Hf3GeN (Cmcm); r2SCAN+rVV10; transport spin polarization (negative if minority spins dominate) 0.00 %; √⟨v_F²⟩ 4.20 10⁵ m/s; minimum directional plasma frequency 2.46 eV; resistivity × mean free path (ρλ) 19.0 10⁻¹⁶ Ω m²; resistivity times electron mean free path along the axis where the product is smallest 11.5 10⁻¹⁶ Ω m²; ρλ along the worst axis 32.3 10⁻¹⁶ Ω m²
NbTe3 (Cmcm); r²SCAN; transport spin polarization (negative if minority spins dominate) 0.00 %; minimum directional plasma frequency 1.66 eV; ωp (maximum over directions) 4.41 eV; resistivity × mean free path (ρλ) 24.7 10⁻¹⁶ Ω m²; resistivity times electron mean free path along the axis where the product is smallest 13.1 10⁻¹⁶ Ω m²; ρλ along the worst axis 79.1 10⁻¹⁶ Ω m²
AlNb4C3 MAX phase; r²SCAN; transport spin polarization (negative if minority spins dominate) 0.00 %; minimum directional plasma frequency 2.28 eV; ωp (maximum over directions) 3.42 eV; resistivity × mean free path (ρλ) 22.4 10⁻¹⁶ Ω m²; resistivity times electron mean free path along the axis where the product is smallest 18.7 10⁻¹⁶ Ω m²; ρλ along the worst axis 36.7 10⁻¹⁶ Ω m²
TcMg (Pm-3m); r2SCAN+rVV10; transport spin polarization (negative if minority spins dominate) 32 %; √⟨v_F²⟩ 6.25 10⁵ m/s; minimum directional plasma frequency 6.34 eV; resistivity × mean free path (ρλ) 8.5 10⁻¹⁶ Ω m²; resistivity times electron mean free path along the axis where the product is smallest 8.5 10⁻¹⁶ Ω m²; ρλ along the worst axis 8.5 10⁻¹⁶ Ω m²
Au2Pd3H (Imm2); r²SCAN; transport spin polarization (negative if minority spins dominate) 0.00 %; minimum directional plasma frequency 5.16 eV; ωp (maximum over directions) 6.24 eV; resistivity × mean free path (ρλ) 12.4 10⁻¹⁶ Ω m²; resistivity times electron mean free path along the axis where the product is smallest 9.8 10⁻¹⁶ Ω m²; ρλ along the worst axis 14.6 10⁻¹⁶ Ω m²
Ho2Ni2Sn (P4/mbm); r²SCAN; transport spin polarization (negative if minority spins dominate) 0.00 %; minimum directional plasma frequency 3.33 eV; ωp (maximum over directions) 5.30 eV; resistivity × mean free path (ρλ) 15.1 10⁻¹⁶ Ω m²; resistivity times electron mean free path along the axis where the product is smallest 10.1 10⁻¹⁶ Ω m²; ρλ along the worst axis 20.2 10⁻¹⁶ Ω m²
TiHf2N (P6_3/mmc); r²SCAN; transport spin polarization (negative if minority spins dominate) 0.00 %; minimum directional plasma frequency 2.93 eV; ωp (maximum over directions) 3.61 eV; resistivity × mean free path (ρλ) 13.5 10⁻¹⁶ Ω m²; resistivity times electron mean free path along the axis where the product is smallest 11.9 10⁻¹⁶ Ω m²; ρλ along the worst axis 18.3 10⁻¹⁶ Ω m²
B19 WIr (Pmma); r²SCAN; transport spin polarization (negative if minority spins dominate) 0.00 %; minimum directional plasma frequency 6.26 eV; ωp (maximum over directions) 7.01 eV; resistivity × mean free path (ρλ) 7.7 10⁻¹⁶ Ω m²; resistivity times electron mean free path along the axis where the product is smallest 6.8 10⁻¹⁶ Ω m²; ρλ along the worst axis 9.1 10⁻¹⁶ Ω m²
Bi2Ni3S2 (C2/m); r2SCAN+rVV10; transport spin polarization (negative if minority spins dominate) 0.00 %; √⟨v_F²⟩ 5.83 10⁵ m/s; minimum directional plasma frequency 3.22 eV; resistivity × mean free path (ρλ) 21.3 10⁻¹⁶ Ω m²; resistivity times electron mean free path along the axis where the product is smallest 17.0 10⁻¹⁶ Ω m²; ρλ along the worst axis 30.0 10⁻¹⁶ Ω m²
InAu3 (Pmmn); r²SCAN; transport spin polarization (negative if minority spins dominate) 0.00 %; minimum directional plasma frequency 7.69 eV; ωp (maximum over directions) 8.85 eV; resistivity × mean free path (ρλ) 9.8 10⁻¹⁶ Ω m²; resistivity times electron mean free path along the axis where the product is smallest 8.5 10⁻¹⁶ Ω m²; ρλ along the worst axis 10.7 10⁻¹⁶ Ω m²
Ti4Zn3Al (Pmmm); r²SCAN; transport spin polarization (negative if minority spins dominate) 0.00 %; minimum directional plasma frequency 3.00 eV; ωp (maximum over directions) 4.68 eV; resistivity × mean free path (ρλ) 14.5 10⁻¹⁶ Ω m²; resistivity times electron mean free path along the axis where the product is smallest 11.3 10⁻¹⁶ Ω m²; ρλ along the worst axis 22.0 10⁻¹⁶ Ω m²
BaMg4Pd (Pmma); r²SCAN; transport spin polarization (negative if minority spins dominate) 0.00 %; minimum directional plasma frequency 2.94 eV; ωp (maximum over directions) 4.52 eV; resistivity × mean free path (ρλ) 17.8 10⁻¹⁶ Ω m²; resistivity times electron mean free path along the axis where the product is smallest 14.9 10⁻¹⁶ Ω m²; ρλ along the worst axis 28.0 10⁻¹⁶ Ω m²
TaVSi4 (P2); r²SCAN; transport spin polarization (negative if minority spins dominate) 0.00 %; minimum directional plasma frequency 2.38 eV; ωp (maximum over directions) 3.56 eV; resistivity × mean free path (ρλ) 23.0 10⁻¹⁶ Ω m²; resistivity times electron mean free path along the axis where the product is smallest 22.0 10⁻¹⁶ Ω m²; ρλ along the worst axis 24.0 10⁻¹⁶ Ω m²
Hf3InN2 (P6_3/mmc); r²SCAN; transport spin polarization (negative if minority spins dominate) 0.00 %; minimum directional plasma frequency 2.78 eV; ωp (maximum over directions) 3.05 eV; resistivity × mean free path (ρλ) 21.8 10⁻¹⁶ Ω m²; resistivity times electron mean free path along the axis where the product is smallest 20.5 10⁻¹⁶ Ω m²; ρλ along the worst axis 25.0 10⁻¹⁶ Ω m²
Pt3Ac (Pm-3m); r²SCAN; transport spin polarization (negative if minority spins dominate) 0.00 %; minimum directional plasma frequency 5.01 eV; ωp (maximum over directions) 5.01 eV; resistivity × mean free path (ρλ) 14.1 10⁻¹⁶ Ω m²; resistivity times electron mean free path along the axis where the product is smallest 14.1 10⁻¹⁶ Ω m²; ρλ along the worst axis 14.1 10⁻¹⁶ Ω m²
CsCl-type GaCo; r²SCAN; transport spin polarization (negative if minority spins dominate) 0.00 %; minimum directional plasma frequency 4.61 eV; ωp (maximum over directions) 4.61 eV; resistivity × mean free path (ρλ) 13.4 10⁻¹⁶ Ω m²; resistivity times electron mean free path along the axis where the product is smallest 13.4 10⁻¹⁶ Ω m²; ρλ along the worst axis 13.4 10⁻¹⁶ Ω m²